Computed values

bare Pt(111), surface Pt atom (bonded to 9 Pt, and to Al of the adsorbate; 0.1 Å above the adsorbate-free surface's top heavy atom; one of 2 alike) beside the adsorbed product of the step AlCl3 → AlCl2* + Cl*, coverage 0.94 per nm²; RPBE ΔSCF on r2SCAN+rVV10 geometries (remark: its lab check passed, but had no case like this; the program warned about the relaxation's electronic state; the product may have lower forms); Pt 4f7/2 core-level binding energy (CLBE, Fermi-level reference, aligned to one measured peak) 71.11 eV; ΔE_B(Pt 4f7/2) relative to the substrate line 0.05 eV